* a-SiO2 slab with 4.1 surface OH per nm², reaction O-[C4H12NSi]* + Hf(MeCp)2Me(OMe) → O-Hf(MeCp)2(OMe)* + [C4H12NSi]Me (Hf(MeCp)2Me(OMe) = methoxo(methyl)bis(methylcyclopentadienyl)hafnium) at a full inhibitor layer of bis(dimethylamino)dimethylsilane (bound by SiMe2(NMe2)2 + H* → SiC4H12N* + C2H7N; 2.1 per nm²), 1.45 nm² supercell: HSE06-D3(BJ)//r2SCAN+rVV10 (remark: not checked against measurements; a higher saddle may lie on the way; an unconfirmed saddle; one patch of a glass that a learned potential made; the slab has a lower form) E_TS − E(separated reactants) 1.98 eV, E_a from the adsorbed state 2.99 eV